| formula | space group | theory | remark | calculated density [g/cm^3] | observed |
|---|---|---|---|---|---|
| Sr2PtCu3Sb4 | P-4m2, No. 115 | r2SCAN | - | 7.68 | - |
| FePt2 | I4_1/amd, No. 141 | r2SCAN | - | 17.1 | - |
| C2H6AlF4N5 | Fdd2, No. 43 | r2SCAN+rVV10 | - | 2.05 | - |
| MgZr2Co2 | P4/mbm | r2SCAN | - | 6.28 | - |
| MgHf2ZrRh4 | R-3m | r2SCAN | elastically unstable | 10.9 | - |
| Cu4Zr7S16 | R3m, No. 160 | r2SCAN | - | 4.10 | - |
| Ti4CoZn3 | P4/mmm, No. 123 | r2SCAN | - | 6.21 | - |
| Ca2P6O17 | P2_1, No. 4 | r2SCAN | - | 2.37 | - |
| ScTiRhIr | F-43m, No. 216 | r2SCAN | elastically unstable | 10.3 | - |
| LaPd2O4 | I41/a | r2SCAN | - | 7.61 | - |
| Ca8Pd2In | C2/m, No. 12 | r2SCAN | elastically unstable | 3.10 | - |
| BaGaH5 | P2_1, No. 4 | r2SCAN | - | 3.59 | - |
| Ba4Pd3Ga | Pmm2, No. 25 | r2SCAN | - | 6.03 | - |
| C18H14N4O6Zn | P-1, No. 2 | r2SCAN+rVV10 | - | 1.87 | - |
| MgGa8 | I4/mmm | r2SCAN | elastically unstable | 6.00 | - |
| InGa2 | P63/mmc | r2SCAN | elastically unstable | 6.69 | - |
| Y6NiRh | Pmc21 | r2SCAN | - | 5.34 | - |
| Ti6Ir7Al16 | Fm-3m, No. 225 | r2SCAN | - | 7.78 | - |
| Ag2SbSeS2 | Cmc2_1, No. 36 | r2SCAN+rVV10 | - | 5.25 | - |
| In10SnS14 | Pm, No. 6 | r2SCAN | - | 4.78 | In5Sn0.5S7 (alloy, monoclinic): density = 4.89 g/cm³ |
| NiV11O18 | P1 | r2SCAN+U | - | 4.98 | - |
| Sr4Mn3Ge3O15 | P6_3/m, No. 176 | r2SCAN+U | - | 4.82 | - |
| Sr2NiRh3Sb4 | P-4m2, No. 115 | r2SCAN | - | 7.80 | - |
| Ba2Sn3S8 | C2/m | r2SCAN+rVV10 | - | 4.14 | - |